Calculated properties

A Hf atom (in C9H24HfN3; bonded to 3 N, and to Si of the surface) of the adsorbed product of the step Hf(NEtMe)4 → Hf(NEtMe)3* + NEtMe* on bare Si(100), with buckled dimers (p(2×2)) (coverage 0.85 per nm²) was studied in r2SCAN on r2SCAN+rVV10 geometries (remark: the product may have lower forms), where its Bader charge on Hf in the ground state equals 2.09 e. Within r2SCAN ΔSCF on r2SCAN+rVV10 geometries, a C atom (in C5H8InO3; bonded to 3 H and C; one of 2 alike) of the adsorbed product of the step O-In(acac)2* + H2O → O-In(OH)(acac)* + Hacac (earlier: In(acac)3 binds at O-H and loses acac as Hacac) on amorphous InGaZnO₄ with 6.9 OH groups/nm² (coverage 0.86 per nm²) (remark: not checked against measurements; one small patch, and a learned potential made the glass; the surface is metastable, as it has a lower form; the product may have lower forms) is found to have a core-level C 1s binding-energy shift (relative to C bonded to 3 H and C in gaseous In(acac)3) of -0.72 eV, an initial-state part of the C 1s shift (relative to C bonded to 3 H and C in gaseous In(acac)3) of 0.09 eV and a final-state (screening) part of the C 1s shift (relative to C bonded to 3 H and C in gaseous In(acac)3) of -0.81 eV. The reaction OH* + aniline → NHPh* + H2O (surface group's replacement) on hydroxylated (001) surface of anatase TiO₂, bearing 4.7 terminal OH groups per square nanometre (1.28 nm² cell) was studied in transition-state theory on r2SCAN+rVV10 (remark: not checked against measurements; the barrier may be largely the molecule's release from another site; the products lie above the transition state), where its log k (base 10, s⁻¹) referenced to the adsorbed state, T = 100 °C equals -0.8, its log k (base 10, s⁻¹) referenced to the adsorbed state, T = 200 °C equals 2.1, its log k (base 10, s⁻¹) referenced to the adsorbed state, T = 300 °C equals 4.0 and its log k (base 10, s⁻¹) referenced to the adsorbed state, T = 400 °C equals 5.3. Within r2SCAN-D4//ωB97X-D3(BJ), the gas-phase dissociative electron attachment e⁻ + SeHMe → SeH + CH3⁻ (remark: not checked against measurements) is found to have a thermochemical threshold E_th(0 K) of 2.61 eV. The reaction O-H* + Ru(EtCp)(NC4H4) → O-Ru(NC4H4)* + EtCpH (Ru(EtCp)(NC4H4) = (ethylcyclopentadienyl)(pyrrolyl)ruthenium) on amorphous HfO₂ with 6.7 OH/nm² (1.19 nm² cell) was studied in rev-vdW-DF2//r2SCAN+rVV10 (remark: r2SCAN+rVV10 missed its lab check on barriers; one patch of a glass that a learned potential made), where its barrier height measured from the adsorbed state equals 2.27 eV and its E_TS − E(separated reactants) equals 0.66 eV. The reaction O-H* + (O)2InMe* → (O)3In* + CH4 (later ligand exchange; following O-H* + InMe3 → O-InMe2* + CH4 and then O-H* + O-InMe2* → (O)2InMe* + CH4; the grafted In is bonded to two O of the surface) on amorphous SiO₂ with 4.1 OH/nm² (1.45 nm² cell) was studied in RPBE//r2SCAN+rVV10 (remark: not checked against measurements; may be largely strain; one patch of a glass that a learned potential made), where its reaction energy to the separated products equals 0.53 eV. The reaction [C2H3O2]* + Ru(tmm)(CO)3 → [C2H3O2]Ru(tmm)(CO)2* + CO (Ru(tmm)(CO)3 = tricarbonyl(trimethylenemethane)ruthenium) at a full inhibitor layer of acetic acid (bound by AcOH → C2H3O2* + ½ H2; 7.4 per nm²) on clean (110) facet of W (1.48 nm² cell) was studied in optB88-vdW//r2SCAN+rVV10 (remark: not checked against measurements; an unconfirmed saddle), where its E_TS − E(separated reactants) equals 1.24 eV and its barrier height measured from the adsorbed state equals 1.72 eV. Within HSE06 (partly with r2SCAN force constants) + T-matrix and Boltzmann transport, H replacing N (H_N) in wurtzite AlN (P6₃mc) (charge -1, 1 unpaired electron, H relaxed off the site, like an interstitial beside a vacancy, no free-carrier scattering, 1e20 defects/cm³) (remark: the same calculation in r2SCAN missed its lab check on dopants that give free carriers; leaves out scattering by the defect's spin or reorientation; the change in the bonds probably reaches beyond the atoms calculated; from a small supercell, whose images affect the defect strongly; rough, as a distortion around the defect is nearly unstable) is found to have an average defect scattering rate of 2 THz phonons from mass contrast alone of 0.025 ns⁻¹, an average defect scattering rate of 3 THz phonons from mass contrast alone of 0.12 ns⁻¹, an average defect scattering rate of 4 THz phonons from mass contrast alone of 0.35 ns⁻¹, an average defect scattering rate of 6 THz phonons from mass contrast alone of 1.6 ns⁻¹, an average defect scattering rate of 8 THz phonons from mass contrast alone of 7.4 ns⁻¹ and an average defect scattering rate of 12 THz phonons from mass contrast alone of 5.7 ns⁻¹. Ti(NH)Br adsorbed on N/Ti-terminated TiN(100) was studied in rev-vdW-DF2, where its intra-adsorbate N–H bond length equals 1.02 Å. Within ωB97M-V on a saddle from the learned potential OrbMol-v2, the gas-phase ligand exchange Pt(CH3)2(cod) + AlH3 → PtH(CH3)(cod) + AlH2(CH3) (cod: 1,5-cyclooctadiene) (remark: not checked against measurements; DFT didn't confirm this saddle) is found to have an electronic energy of the transition structure in step 2 of the 2-step singlet mechanism referenced to the isolated reactants of -85.9 kJ/mol. Within r2SCAN-D4//PBE0-D3(BJ), the gas-phase reaction AlH2(NEt2) → AlH2(NHEt) + C2H4 (remark: not checked against measurements) is found to have a reaction enthalpy change, ΔH_rxn (298 K) of 75.3 kJ/mol. CH₃CH(CH₃)NH₂ adspecies on the Al termination of CuAl₂(001) (theta phase) was studied in detailed balance with unit sticking on RPBE//rev-vdW-DF2 (remark: the same calculation in rev-vdW-DF2 missed its lab check on binding energies), where its log₁₀ of the desorption rate coefficient in s⁻¹ at 200 °C equals 12.2, its log₁₀ of the desorption rate coefficient in s⁻¹ at 300 °C equals 12.9 and its log₁₀ of the desorption rate coefficient in s⁻¹ at 400 °C equals 13.5.